We ran r2SCAN+rVV10 on CoC$_{2}$N$_{2}$S$_{2}$ [C2/m] and found that its net spin moment is 0.33 μ_B/atom.
When Cs$_{2}$CoS$_{2}$ [Ibam] is calculated with GGA-PBE, the net spin moment is 0.60 μ_B/atom.
When rutile molybdenum dioxide is calculated with AM05, the net spin moment is 0.63 μ_B/atom.
We ran LDA on a nanosheet of ZrVAs$_{2}$Cl$_{2}$ [Pm] (2 layers) and found that its net spin moment is 0.12 μ_B/atom.
We ran GGA-PBEsol on a (001) slab of iron monoboride (about 7 Å thick, with P for the outermost B) and found that its net spin moment is 0.52 μ_B/atom.
We ran GGA-PBE on a (11$\bar{2}$0)-oriented CrPtTe$_{2}$ surface [P$\bar{3}$m1] (8.4 Å film) and found that its net spin moment is 0.76 μ_B/atom.
When a (1 0 0)-oriented Pd$_{2}$Ni$_{3}$ surface [C2/m] (11.2 Å film) is calculated with GGA-PBEsol, the net spin moment is 0.58 μ_B/atom.
When MnAs$_{2}$O$_{6}$ [P$\bar{3}$1m] is calculated with GGA-PBE, the net spin moment is 0.56 μ_B/atom.
When a (1 0 1)-oriented vanadium diantimonide surface [I4/mcm] (6.3 Å film) is calculated with LDA, the net spin moment is 0.26 μ_B/atom.
We ran r²SCAN on the (10-11) surface of PdNi4 [R-3m] (8.9 Å film) and found that its net spin moment is 0.71 μ_B/atom.
When MnCo [Pm$\bar{3}$m] is calculated with GGA-PBEsol, the net spin moment is 2.00 μ_B/atom.
We ran GGA-PBE on the (001) surface of B20 MnSi [P213] (9.0 Å film) and found that its net spin moment is 0.77 μ_B/atom.
When Sr$_{2}$ZrMnO$_{6}$ [P4/mmm] is calculated with r²SCAN (remark: not the ground state), the net spin moment is 0.30 μ_B/atom.
When a (100) slab of ThCo$_{2}$As$_{2}$ (about 8 Å thick (on the ordered crystal's own axes), with Ni for the outermost Co) is calculated with r²SCAN, the net spin moment is 0.08 μ_B/atom.
We ran LDA on Mg$_{3}$NiO$_{4}$ [Pm$\bar{3}$m] (remark: not the ground state) and found that its net spin moment is 0.00 μ_B/atom.
We ran GGA-PBEsol on a (10$\bar{1}$0)-oriented MnNiTe$_{2}$ surface [P$\bar{3}$m1] (6.9 Å film) and found that its net spin moment is 0.85 μ_B/atom.
When a (1 1 0)-oriented CoNi$_{2}$Cu surface [P4mm] (5.3 Å film) is calculated with GGA-PBE, the net spin moment is 0.76 μ_B/atom.
We ran r²SCAN on the (1 1 0) face of tetrataenite (NiFe) (3.5 Å film) and found that its net spin moment is 1.91 μ_B/atom.
When a (1 1 0)-oriented CoNiSi$_{2}$ surface [Pmm2] (8.6 Å film) is calculated with LDA, the net spin moment is 0.00 μ_B/atom.
We ran rev-vdW-DF2 on a nanosheet of CdI2-type iron(II) iodide (1 layer) (remark: not the ground state) and found that its net spin moment is 1.33 μ_B/atom.
We ran GGA-PBEsol on LiZn$_{2}$Mn$_{3}$O$_{8}$ [R3m] and found that its net spin moment is 0.57 μ_B/atom.
When a (111) slab of iron (about 12 Å thick, with Mo for the outermost Fe) is calculated with GGA-PBE (remark: doubtful), the net spin moment is 1.68 μ_B/atom.
We ran GGA-PBEsol on RuHfCa2O6 [I4/m, no. 87] and found that its net spin moment is 0.20 μ_B/atom.
We ran LDA on a (0001)-oriented CoNi$_{2}$ surface [P$\bar{3}$m1] (18.0 Å film) and found that its net spin moment is 1.01 μ_B/atom.